Computed values

| Compound | Case | Functional | Remark | Bader charge of the reacting Si atom at the transition state [e] | Bader charge of the reacting I atom at the transition state [e] |
|---|---|---|---|---|---|
| amorphous SiO2 with 4.1 × 10¹⁴ OH groups/cm² | reaction O-H* + SiI4 → O-SiI3* + HI (first ligand exchange), 1.45 nm² cell | r²SCAN+rVV10 | one patch of a glass that a learned potential made; charges from the smooth valence density | 1.88 | -0.48 |